First-principles data

Within GGA-PBEsol, monoclinic (P21/c) HfO2 with Ti on 3.12% of the cation sites (stress-free, one quasi-random Hf31TiO64 cell) (remark: not checked against measurements) is found to have a total energy relative to the ferroelectric orthorhombic phase (Pca21) of -62.7 meV per formula unit.
gaseous TeI⁻ (singlet, anion of: tellurium monoiodide) was studied in ωB97X-D3(BJ), where its vibrational zero-point energy equals 0.013 eV and its harmonic wavenumber (ωe) equals 206 cm-1.
the gas-phase reaction BHBr2 → BBr2 + H was studied in PBE0-D3(BJ), where its B-H bond length to the leaving ligand in the reactant equals 1.185 Å, its total WMBO to the leaving ligand equals 0.95, its relaxed force constant of the dissociating bond equals 397 N/m, its q_Bader(leaving ligand) in the reactant equals -0.60 e and its electronic bond dissociation energy without fragment relaxation equals 437 kJ/mol.
Within rev-vdW-DF2, HCO adsorbed on Ru(10-15) precovered with 0.6 cymene per nm² (1.69 nm² cell, cymene: p-cymene) (remark: the search may have missed a lower arrangement of the layer) is found to have a q_Bader(ads) of -0.85 e, a ΔΦ_ads of 0.02 eV and a highest harmonic wavenumber of the adsorbate of 1942 cm-1.
Interstitial H next to interstitial O in diamond cubic Si (Fd-3m) (charge 0, spin 1/2, about Cs symmetry, nucleus: Si with 1 H at 1.56 Å, 1 O at 1.62 Å and 2 Si at 2.30 Å, 3.02 Å from the atom with the most spin) was studied in DD-PBE0 on HSE06 geometries (remark: this charge is never the stable one; probably depends on the cell's size; the isotropic part lacks core polarization), where its A_iso(²⁹Si) equals -79.3 MHz and its ²⁹Si anisotropic hyperfine parameter b (with A∥ = a + 2b) equals -11.0 MHz.
the gas-phase dissociative electron attachment e⁻ + AlMe(OMe)2 → AlMe(OMe)⁻ + OCH3 was studied in B2GP-PLYP-D3(BJ)//ωB97X-D3(BJ) (remark: not checked against measurements), where its thermochemical onset at 0 K equals 3.93 eV.
Within rev-vdW-DF2, CHNH2* dissociation to CHNH* + H* over ε-TaN(10-11) with N termination (remark: this method missed its lab check) is found to have a barrier height from the adsorbed reactant to the transition state of 0.73 eV.
Within r²SCAN, polar orthorhombic (Pca21) ZrO2 with Ti on 6.25% of the cation sites ((111) film, equibiaxial strain 0%, one SQS realization, cell contents Zr30Ti2O64) (remark: not checked against measurements) is found to have a cell length a of 5.291 Å, a lattice constant b of 5.048 Å and a c-axis length of 5.079 Å.
a 3-layer-thick MoSe2 nanosheet in AbA/BcB/CaC registry (site letters run upward, cations lowercase and anions uppercase, doped between two symmetric gate electrodes, Fermi statistics at 300 K, nuclei fixed) was studied in r2SCAN+rVV10 (remark: not checked against measurements), where its fraction of carriers in layer 1 from the bottom at a hole density of 0.3×10¹³ cm⁻² equals 0.15, its fraction of carriers in layer 2 from the bottom at a hole density of 0.3×10¹³ cm⁻² equals 0.57, its fraction of carriers in layer 3 from the bottom at a hole density of 0.3×10¹³ cm⁻² equals 0.28, its fractional carrier population of layer 1 from the bottom at an n-type doping of 0.3×10¹³ cm⁻² equals 0.41, its fractional carrier population of layer 2 from the bottom at an n-type doping of 0.3×10¹³ cm⁻² equals 0.43 and its fractional carrier population of layer 3 from the bottom at an n-type doping of 0.3×10¹³ cm⁻² equals 0.16.
Within ωB97M(2)//PBE0-D3(BJ), the gas-phase reaction Lu(NMe2)3 → Lu(NMe2)2 + NMe2 (remark: not checked against measurements) is found to have a bond-breaking enthalpy at 298 K of 330.5 kJ/mol.
Within ωB97M-V//ωB97X-D3(BJ), the gas-phase dissociation In(O)Me → InMe + O (remark: not checked against measurements) is found to have a ΔE_diss(0 K) of 3.29 eV.
Within GGA-PBEsol, the interstitially F-doped (131) twin boundary of C54-TiSi2 (1.37 nm⁻² solute, setting a < b < c) (remark: not checked against measurements) is found to have a segregation energy relative to the equivalent site in bulk TiSi2 (negative if bound), most stable site of -1.05 eV.